1. tetragonal CoNi₂In₃ (space group P4/mmm): SevenNet-0 (machine-learned potential) single-crystal elastic constant C44 32.22 GPa, Poisson's ratio νH in the Hill approximation 0.452, longitudinal wave speed cL in a polycrystal 4.016 km/s, speed of sound (shear waves, polycrystal) 1.189 km/s, Debye temperature ΘD from the average sound velocity 161.9 K
2. CrRu8 (space group I4/mmm): MACE-MPA-0 (machine-learned potential) single-crystal elastic constant C44 238.4 GPa, Poisson's ratio νH in the Hill approximation 0.243, longitudinal wave speed cL in a polycrystal 6.987 km/s, speed of sound (shear waves, polycrystal) 4.073 km/s, Debye temperature ΘD from the average sound velocity 560.1 K